We ran HSE06-D3(BJ)//r2SCAN+rVV10 on the ligand transfer F* + SiHCl(CH3)2 → Cl* + SiHF(CH3)2, which hands Cl to a top Sc atom (originally bonded to 5 F) on ScF3(100) at its fivefold site (1.62 nm² cell) (remark: r2SCAN+rVV10 missed its lab check on barriers; a lower path may exist; a more strongly bound state lies off this path) and found that its maximum energy climb along the path through desorption, from any state to a later one is 0.77 eV.

When an O atom (of a hydroxyl; neighbours Ga at 1.86 Å (which has 5 O), Ga at 1.93 Å (5 O); H at 0.994 Å; 0.99 Å from the defect) at interstitial H (charge -1; as a hydroxyl; nearest metals Ga at 2.4 Å, Ga at 2.4 Å, Ga at 2.7 Å, Zn at 2.8 Å and Ga at 3.1 Å) in a-GaZnO (Ga:Zn = 2:1) is calculated with LAK ΔSCF on r2SCAN geometries (remark: a learned potential made the glass; metals trap two of the electrons; includes a lasting rearrangement of the glass; without the cell's charged background, about 0.2 eV higher per unit of positive charge), the oxygen 1s core-level binding energy minus its mean value in the film without defects is 1.29 eV.

We ran BEEF-vdW on rev-vdW-DF2 geometries on an ordered monolayer of the aminosilane C10H16F9NSi (O-H* + R-SiMe2(NMe2) → O-SiMe2R* + HNMe2, R = 1H,1H,2H,2H-perfluorohexyl) on α-quartz SiO2(0001) with 9.7 geminal silanols per nm² (remark: this kind of calculation missed its lab check) and found that its grafting density σ with minimum energy per molecule (σ = 1.95, 2.44 or 3.25) is 1.95 molecules/nm².

We ran transition-state theory on PBEsol with r2SCAN+rVV10's prefactor on an individual Au adatom at the Re(0001) B-step with triangular microfacets (remark: the same calculation in r2SCAN+rVV10 missed its lab check on barriers; only a scale, as the barrier is under 3 kT) and found that its single-path rate of adatom descent at the step via the hopping mechanism at 400 °C is 5.8e+10 s⁻¹.

When the reaction HCOOH* → CHOH* + O* on Ir(100) is calculated with optB88-vdW//rev-vdW-DF2 (remark: the same calculation in rev-vdW-DF2 missed its lab check), the energy barrier for the surface reaction from the adsorbed initial state is 0.59 eV and the energy of the activated complex relative to the reactant in the gas phase is -0.28 eV.

When the etch step (*NH)(*O)Si(OH)2 + H2O(g) → (*NH)Si(OH)3 + *OH (H2O breaking the Si-O back bond, with a neighbouring group of the surface as the proton's relay; once the site has reacted with 1 H2O) on amorphous Si$_2$N$_2$O with NH$_2$, OH and NH surface densities of 1.7, 3.4 and 3.4 nm⁻², respectively (at the silicon atom originally bound to oxygen at 1.62, 1.63 and 1.66 Å and to nitrogen at 1.71 Å, with the 1.66 Å bond being cleaved, 1.18 nm² slab model) is calculated with HSE06-D3(BJ)//r2SCAN+rVV10 (remark: one patch of a glass that a learned potential made; one site of one small amorphous model; the surface is metastable, as it has a lower form), the calculated initial thin-slab band gap including surface states is 5.05 eV, the highest occupied level of the slab relative to the vacuum level before reaction is -5.99 eV and the slab LUMO energy vs. vacuum before the reaction step is -0.93 eV.

When magnesium substituting for hafnium adjacent to a missing oxygen atom in baddeleyite-type hafnium(IV) oxide (O site with 3 Hf ligands, mean bond length 2.08 Å, net spin moment 0 μB when the charge is +2 and 1 μB when it is +1) is calculated with DD-r2SCAN (remark: one charge is never the lowest (negative U); such values missed their lab check), the reorganisation energy λ for q = +1, starting at the q = +2 equilibrium geometry is 4.26 eV.

When H interstitial in amorphous In-W-O (In:W = 5:1) (mean value over the sites) is calculated with HSE06 (relaxed in HSE06) (remark: a learned potential made the glass; probably too shallow; leaves out levels buried in the valence band, so may be too shallow), the filled H KS level vs. CBM, -1 charge state is -2.53 eV.

When a Zn atom (bonded to 4 O; 2.64 Å from the defect) at an O vacancy holding one H (charge -1; as H on metal; the missing O was bonded to 2 Ga and 1 Zn; nearest metals Ga at 1.5 Å, Ga at 1.5 Å, Zn at 2.1 Å, Zn at 3.5 Å and Zn at 3.6 Å) in In-Ga-Zn oxide (amorphous, 1:4:1 metal atomic ratio) is calculated with DFT (r2SCAN) (remark: not checked against measurements; a learned potential made the glass; metals trap two of the electrons, and in HSE06 such forms are almost never as stable as charge +1; without the cell's charged background, about 0.2 eV higher per unit of positive charge; with the core hole its sign may differ), the Zn 1s BE shift (initial state only) vs. mean Zn BE of the defect-free film is 0.03 eV and the initial-state zinc 1s core-electron binding energy minus that of the same atom without the defect is -0.19 eV.

We ran rev-vdW-DF2 on the decomposition of SiHCl$_3$* into SiHCl$_2$* and Cl* over Si-terminated C54 TiSi$_2$(111) with CH$_3$CH(CH$_3$)O preadsorbed at 4.4 × 10¹⁴ cm⁻² (surface cell area 1.36 nm²) (remark: this method missed its lab check on clean surfaces' barriers; the surface itself rearranges; the layer rearranges into a lower form than its reference; the layer has a lower arrangement that the search missed; counts from the reactant's rearranged layer; the search may have missed a lower arrangement of the layer; the barrier may be too low, as DFT didn't follow the whole path; a lower path may have been missed) and found that its energy barrier for the surface reaction from the adsorbed initial state is 1.72 eV.

When a C atom (in a molecule with no bond to the surface; bonded to 3 H and Si; one of 6 alike) of intact adsorbed SiMe3(NHSiMe3) on Si(100)-2×1 surface saturated with H–Si–Si–OH dimers, all oriented the same way within a row (θ = 0.85 nm⁻²) is calculated with r2SCAN ΔSCF on r2SCAN+rVV10 geometries (remark: its lab check passed, but had no case like this; the surface is metastable, as it has a lower form), the binding energy E$_b$ of the carbon 1s level with respect to the vacuum level of the surface without adsorbates (calibrated to one measured line) is 288.91 eV.

When an O atom (bonded to 1 In, 1 Ga and 2 Zn; 2.65 Å from the defect) at interstitial H (charge -1; as a hydroxyl; nearest metals Ga at 2.3 Å, Ga at 2.4 Å, In at 2.8 Å, In at 2.8 Å and Zn at 2.9 Å) in In-Ga-Zn oxide (amorphous, 1:1:2 metal atomic ratio) is calculated with LAK on r2SCAN geometries (remark: such values missed their lab check; a learned potential made the glass; it may ionize in a larger cell; metals trap two of the electrons, and in HSE06 such forms are almost never as stable as charge +1; includes a lasting rearrangement of the glass), the C_Q(¹⁷O) is -2.18 MHz.